Computed values

At the LDA level, Ag6In in C2/m shows an average DOS within approximately ±0.2 eV of the Fermi level of 0.279 states/eV per atom. At the rMS-RPBEl level, cubic NiCuTe in F-43m ((001) plane strained biaxially by -3%, remaining dimensions unchanged) shows an average DOS within approximately ±0.2 eV of the Fermi level of 0.452 states/eV per atom, a Fermi velocity averaged over the Fermi surface of 6.686 10⁵ m/s, a strain-induced change in total energy of 25.97 meV/atom and a mean biaxial stress (tension positive) of -8.489 GPa. At the PBEsol+SOC level, orthorhombic MoPt2 in Immm (-1% uniaxial deformation along [100]) shows an average DOS within approximately ±0.2 eV of the Fermi level of 0.628 states/eV per atom and a Fermi velocity averaged over the Fermi surface of 4.918 10⁵ m/s. At the SCAN+rVV10 level, orthorhombic BaSr3Co2Pd2N2 in Fmmm ((010) plane strained biaxially by +1%, remaining dimensions unchanged) shows an average DOS within approximately ±0.2 eV of the Fermi level of 0.398 states/eV per atom. At the PBEsol+SOC level, trigonal VMo2S5Se in P3m1 shows an average DOS within approximately ±0.2 eV of the Fermi level of 0.248 states/eV per atom, a largest single-site spin moment (m_max) of 0.635 μB and a maximum absolute local orbital moment of 0.001 μB. According to optB88-vdW, Ni3ZnC in Pm-3m (-0.8% biaxial strain in the (001) plane) has an average DOS within approximately ±0.2 eV of the Fermi level of 0.948 states/eV per atom, a strain-induced change in total energy of 1.655 meV/atom and a mean biaxial stress (tension positive) of -3.172 GPa. According to r2SCAN, trigonal HfTiN in P3m1 has an average DOS within approximately ±0.2 eV of the Fermi level of 0.834 states/eV per atom, a Fermi velocity averaged over the Fermi surface of 2.651 10⁵ m/s, an intraband plasma frequency ωp (isotropic average) of 3.912 eV, a ħω_p,ab of 3.817 eV, a c-axis Drude plasma frequency of 4.096 eV and a product of resistivity and electron mean free path, averaged over directions of 10.79 10⁻¹⁶ Ω m². According to r2SCAN, Ti2S in P63/mmc (on the lattice of Hf2S) has an average DOS within approximately ±0.2 eV of the Fermi level of 0.929 states/eV per atom. According to MN12-SX, WC-type NbN in P-6m2 (P = 7.5 GPa) has an average DOS within approximately ±0.2 eV of the Fermi level of 0.024 states/eV per atom. At the LDA level, Au3SbSeTe3 in R3m shows an average DOS within approximately ±0.2 eV of the Fermi level of 0.572 states/eV per atom. According to PBEsol, cubic Ni2AuAg in Fm-3m (at the lattice parameters of Ni2AuSn) has an average DOS within approximately ±0.2 eV of the Fermi level of 1.485 states/eV per atom, a Fermi velocity averaged over the Fermi surface of 1.771 10⁵ m/s, a spin polarization around the Fermi energy of -53.93 % and a largest single-site spin moment (m_max) of 0.240 μB. According to r²SCAN+SOC, MgZr3N in Pm-3m (on the lattice of MgTi3N) has an average DOS within approximately ±0.2 eV of the Fermi level of 0.325 states/eV per atom. According to PBEsol, hexagonal ScPtGa in P-6m2 has an average DOS within approximately ±0.2 eV of the Fermi level of 0.579 states/eV per atom, a Fermi velocity averaged over the Fermi surface of 4.577 10⁵ m/s, a Hill shear modulus of 50.10 GPa, an E_Hill of 133.0 GPa, a C11 of 266.3 GPa and a C12 of 149.6 GPa. At the PBEsol level, cubic V6GaSb in Pm-3 (at the lattice parameters of V6SnSb) shows an average DOS within approximately ±0.2 eV of the Fermi level of 1.685 states/eV per atom. At the LAK level, rhombohedral ZrAs in R3m shows an average DOS within approximately ±0.2 eV of the Fermi level of 0.247 states/eV per atom and a Fermi velocity averaged over the Fermi surface of 3.222 10⁵ m/s. According to PBEsol, tetragonal Nb2Ge3 in I4/mmm has an average DOS within approximately ±0.2 eV of the Fermi level of 0.525 states/eV per atom, an intraband plasma frequency ωp (isotropic average) of 3.845 eV, a ħω_p,ab of 3.106 eV, a c-axis Drude plasma frequency of 5.007 eV, a product of resistivity and electron mean free path, averaged over directions of 17.01 10⁻¹⁶ Ω m² and a basal-plane ρλ of 21.93 10⁻¹⁶ Ω m². At the r²SCAN+SOC level, HfNbRh6 in P4/mmm shows an average DOS within approximately ±0.2 eV of the Fermi level of 0.602 states/eV per atom. At the r2SCAN level, cubic CeAg2In in Fm-3m shows an average DOS within approximately ±0.2 eV of the Fermi level of 0.546 states/eV per atom, a Fermi velocity averaged over the Fermi surface of 4.191 10⁵ m/s, a spin polarization around the Fermi energy of 31.16 % and a largest single-site spin moment (m_max) of 0.967 μB. In experiments on it, the ordered moment is 0.97 μB (L21 type (Heusler), for Ce, 2.2 K, neutron diffraction). At the TM level, tetragonal ZrNi2Si2 in I4/mmm (+1.2% isotropic strain within the (001) plane) shows an average DOS within approximately ±0.2 eV of the Fermi level of 0.554 states/eV per atom, a strain-induced change in total energy of 2.530 meV/atom and a mean biaxial stress (tension positive) of 2.848 GPa. At the revTPSS level, hexagonal PtPd in P63/mmc (at the lattice parameters of PtAu) shows an average DOS within approximately ±0.2 eV of the Fermi level of 2.011 states/eV per atom and a Fermi velocity averaged over the Fermi surface of 2.802 10⁵ m/s. At the r2SCAN level, hexagonal Ti6PtSn2 in P-62m shows an average DOS within approximately ±0.2 eV of the Fermi level of 0.860 states/eV per atom. According to HSE06, tetragonal Y4ZnAl in P4/mmm has an average DOS within approximately ±0.2 eV of the Fermi level of 0.795 states/eV per atom. According to LDA, L12 TaAl3 has an average DOS within approximately ±0.2 eV of the Fermi level of 0.553 states/eV per atom and a Fermi velocity averaged over the Fermi surface of 5.654 10⁵ m/s. According to sX-LDA, PdCuSc2 in Fm-3m (on the lattice of PdCuAl2) has an average DOS within approximately ±0.2 eV of the Fermi level of 0.518 states/eV per atom and a Fermi velocity averaged over the Fermi surface of 5.991 10⁵ m/s. At the PBEsol level, In5N2PAs2 in R3m (+0.8% biaxial strain in the (0001) plane) shows an average DOS within approximately ±0.2 eV of the Fermi level of 0.088 states/eV per atom, a strain-induced change in total energy of 1.188 meV/atom and a mean biaxial stress (tension positive) of 1.022 GPa. At the WC level, LaZr2Ir2 in I4/mmm shows an average DOS within approximately ±0.2 eV of the Fermi level of 0.732 states/eV per atom. At the AM05 level, tetragonal SrRu2BGe2 in P4/mmm shows an average DOS within approximately ±0.2 eV of the Fermi level of 0.368 states/eV per atom. According to r²SCAN+rVV10, Ti2TaNi in P4/mmm (on the lattice of Ti2MoNi) has an average DOS within approximately ±0.2 eV of the Fermi level of 1.085 states/eV per atom and a Fermi velocity averaged over the Fermi surface of 3.552 10⁵ m/s. At the r²SCAN+SOC level, W5NbAl2 in P-4m2 shows an average DOS within approximately ±0.2 eV of the Fermi level of 0.294 states/eV per atom. At the LDA level, orthorhombic HgSnSe in Cmme (-2% isotropic strain within the (001) plane) shows an average DOS within approximately ±0.2 eV of the Fermi level of 0.169 states/eV per atom, a strain-induced change in total energy of 9.366 meV/atom and a mean biaxial stress (tension positive) of -3.131 GPa. According to HSE06, tetragonal YZnBC in P4/nmm has an average DOS within approximately ±0.2 eV of the Fermi level of 0.257 states/eV per atom, a Hill shear modulus of 77.14 GPa, an E_Hill of 190.8 GPa, a C11 of 215.4 GPa, a C12 of 97.65 GPa and a C13 of 47.54 GPa. According to PBEsol, tetragonal Y3Ru2Ni in P4/mmm (-1% isotropic strain within the (110) plane) (remark: doubtful) has an average DOS within approximately ±0.2 eV of the Fermi level of 0.416 states/eV per atom.